Computed values

When the (110) facet of BeZnGa6As8 in F-43m (alternative termination) is calculated with r²SCAN, the work function is 4.79 eV.

We ran r²SCAN on Ra3Ac4O9 in R3 and found that its calculated least direct gap is 2.56 eV.